DFT results

Compound; Space group; Theory; Result
AlNiF5; Immm, no. 71; r2SCAN+U; largest sphere-integrated spin magnetisation 1.75 μ_B
InCa2; Pnma, no. 62; r²SCAN; "Drude plasma energy ħΩ_p 1.89 eV; r.m.s. Fermi speed 2.66 ×10⁵ m/s; ρ_0λ product 41.9 ×10⁻¹⁶ Ω m²; plasma frequency along the direction where it is lowest 1.56 eV; maximum plasma frequency 2.14 eV; ρλ along the most favorable axis 35.4 ×10⁻¹⁶ Ω m²"
IrLa2; P42/mnm, no. 136; r²SCAN; calculated band gap in the presence of spin-orbit coupling 0.00 eV
MoBr2Cl; Pmmn, no. 59; r2SCAN+U+rVV10; "n(Mo 4d) per atom summed over filled states 4.6; centre of gravity of the occupied Mo 4d states with respect to the top of the valence band -2.55 eV; n(Br 4p) per atom summed over filled states 5.3; centre of gravity of the occupied Br 4p states with respect to the top of the valence band -1.90 eV; n(Cl 3p) per atom summed over filled states 5.4; centre of gravity of the occupied Cl 3p states with respect to the top of the valence band -2.60 eV"
Ir2MnZr; P4/mmm, no. 123; r²SCAN; "imaginary part of the dielectric constant due to interband transitions at 3 eV 25; imaginary part of the dielectric constant due to interband transitions at 5 eV 13"
Mn5Si4O14; P-1, no. 2; r2SCAN+U; electron effective mass 19.00 m0
La2MnPt4Sn3; P-4m2; r²SCAN; Mn spin moment magnitude (with SOC) 4.10 μ_B
MgHTe; C2/m, no. 12; HSE06; "calculated minimum direct band gap 3.68 eV; calculated band gap in the presence of spin-orbit coupling 3.39 eV; calculated direct band gap with SOC 3.42 eV"